Computed values

near-interface B–H complex (B on the Si site) in SiO2/Si(001), 0.6 Å deep in Si, measured from interface 1 by HSE (remark: one site in one model; not checked against measurements) => hydrogen binding energy at εF = ε_VBM(Si), taking interstitial H at a depth of 7.1 Å in Si as the reference (positive when binding is favourable) 1.82 eV, binding energy relative to interstitial H at a depth of 7.1 Å in the Si (positive if bound) with the Fermi level at Si midgap 2.38 eV, binding energy relative to interstitial H at a depth of 7.1 Å in the Si (positive if bound) with the Fermi level at the Si conduction band minimum 1.79 eV
Si substituting for Mo at the coincidence interface of tetragonal MoSi2(110) with bcc Ta(110), one antisite atom per 1.06 nm², matched at 3:7 surface cells, rotated by 24.7°, Ta strained by 1.4% and -3.1% by RPBE (remark: not checked against measurements; an idealized interface, with no sites tried inside the Ta) => lowest segregation energy, referenced to a substitutional site in bulk MoSi2 (negative values favour segregation) -2.75 eV
a regular O atom (as a self-trapping site) near the interface of amorphous HfO2 on amorphous SiO2, 4.6 Å into the amorphous HfO2 from interface 2, at a site bonded to 2 Hf by HSE (remark: one site in one model; the defect moves or rebonds away from this site) => net magnetic moment (spin only) in charge state +3 1 μB, largest atomic Hirshfeld spin population, on O, charge state +3 0.49 μB
free-standing (001) slab of monoclinic (P21/c) HfO2 with 6 cation layers, 2 Nd_Hf and 1 V_O in a bare 2×1 cell of 53 Å², dopants in the first subsurface cation layer by one-shot HSE06 on r2SCAN+rVV10 orbitals and geometries (remark: not checked against measurements; the k-mesh can miss a band edge; 4f levels left out) => vacuum level on the side nearer the dopants minus the valence band edge energy 7.15 eV, energy from the valence band maximum to the vacuum level at the far face 8.18 eV, EA (surface nearest the dopants) 2.46 eV, electron affinity (E_vac − EC), far face 3.49 eV, calculated band gap (counting any surface states) 4.69 eV
P substituting for Ni at the coincidence interface of Pnma NiSi(010) with two sheets of graphene, one solute atom per 1.13 nm², matched at 4:21 surface cells, rotated by 12.6°, graphene strained by 2.4% and 1% by r2SCAN+rVV10 (remark: not checked against measurements; an idealized interface, with no sites tried inside the graphene) => E_seg^FS, substitutional solute from bulk NiSi to the NiSi fracture surface (negative = bound) -3.99 eV
Tb-doped tetragonal (P42/nmc) Hf0.5Zr0.5O2 with Tb on 6.25% of cation sites and compensating vacancies on 1.56% of O sites, zero external stress, random alloy modelled by one Hf15Zr15Tb2O63 SQS by HSE (remark: not checked against measurements) => shortest lattice parameter of the pseudocubic cell 5.087 Å, length of the middle pseudocubic axis 5.096 Å, pseudocubic long-axis length 5.177 Å
benzene adsorbed on Si(111), with one H on each top Si atom, coverage 0.87 × 10¹⁴ cm⁻², molecular state by RPBE-D3//r2SCAN+rVV10 (remark: not checked against measurements) => adsorption energy E_ads (negative = exothermic) -0.33 eV
In-Ga-O in the amorphous phase (In:Ga at. ratio 2:1), 24 Ga atoms, quenched sample no. 3, free of defects by HSE06 on r2SCAN geometries (remark: such values missed their lab check; a learned potential made the glass) => mean absolute C_Q(⁷¹Ga) (all sites) 19.5 MHz, average absolute nuclear quadrupole coupling constant (C_Q) of ⁷¹Ga for the 12 sites with 4-fold oxygen coordination 18.9 MHz, average absolute nuclear quadrupole coupling constant (C_Q) of ⁷¹Ga for the 10 sites with 5-fold oxygen coordination 21.6 MHz
heavily carbon-doped BP (F-43m, 1.3×10²¹ dopant atoms/cm³ on 3.12% of the boron sites), neutral dopants in a periodic supercell, undoped r2SCAN lattice parameters, without SOC by LAK on r2SCAN geometries (remark: the same calculation in HSE06 missed its lab check; the Fermi level is uncertain) => EF − EV 1.926 eV
In-Zn-O in the amorphous phase (In:Zn at. ratio 1:5), O atom (bonded to 1 In and 3 Zn; 2.96 Å from the defect) at an O vacancy (charge 0; the missing O was bonded to 2 In and 2 Zn; nearest metals In at 1.7 Å, Zn at 1.9 Å, Zn at 2.1 Å, In at 2.9 Å and Zn at 3.2 Å) by LAK on r2SCAN geometries (remark: such values missed their lab check; a learned potential made the glass; it may ionize in a larger cell) => ¹⁷O quadrupole coupling constant (C_Q) -3.12 MHz
Al(CH3CH(CH2)CH3)2(N(CH3)2) adsorbed on Al-terminated D023-ZrAl3(110) by optB88-vdW//rev-vdW-DF2 (remark: the same calculation in rev-vdW-DF2 missed its lab check; some starts fell apart, so it may be short-lived) => E_ads (negative if bound) -2.13 eV, energy of formation from Al(s), CH4(g), NH3(g) and H2(g) 4.33 eV
rhombohedral perovskite lanthanum aluminate, Zn_{Al}, charge -1, atom: Al with 6 O at 1.83 to 1.92 Å, 3.8 Å from the defect by r²SCAN => QTAIM atomic charge of Al in the ground state 2.52 e, change in Al Bader charge relative to the perfect crystal 0.00 e